Simulation summary

We ran r²SCAN+rVV10 on AuCu3-type LaBi3 and found that its calculated band gap is 0.00 eV.

We ran HSE06 on Pd1 Se1 Sn1 (Pca2_1) and found that its calculated band gap is 0.00 eV.

We ran HSE06 on Cl2 Xe1 (I4/mmm) and found that its calculated band gap is 4.33 eV.

When O3 Pb1 Te1 (R3c) is calculated with HSE06, the calculated band gap is 2.85 eV.

We ran HSE06 on Ba1 Ca2 Sn2 Sr1 (P4mm) and found that its calculated band gap is 0.51 eV.

When Ca1 Cl2 (P4/nmm) (ISPIN = 1) is calculated with r²SCAN+rVV10, the calculated band gap is 5.14 eV. Measurements on Ca1 Cl2 (Pnnm) find a band gap of 10.5 eV (single crystal, XPS and quantum yield).

We ran HSE06 on Cs1 Mg1 Te3 Y1 (Cmcm) and found that its calculated band gap is 2.48 eV.

When Li2NbSbO6 (C2) is calculated with HSE06, the calculated band gap is 4.42 eV.

When Bi1 F6 Sb1 (R3) is calculated with r²SCAN+rVV10, the calculated band gap is 5.34 eV.

When F1 Li1 Mo1 O3 (P2_1/m) is calculated with HSE06, the calculated band gap is 4.81 eV.

We ran HSE06 on CdAs2 (I4122) and found that its calculated band gap is 0.91 eV. In experiments on CdAs2 (I4122), the band gap is 1.0 eV (tetragonal).

We ran HSE06 on Mg1 O8 Pd1 S2 (P2_1/c) and found that its calculated band gap is 3.23 eV.